Q: What does revPBE give for As2 Ba2 Pb1 (Cmc2_1, No. 36) (with the lattice vectors of Ba2CdAs2)?
A: The density of states at the Fermi level is 0.084 states/eV per atom.

Task: estimate the WC result for ordered Si0.5Sn0.25Ge0.25 (P-4m2, No. 115).
Answer: volume 24.1 Å³ per atom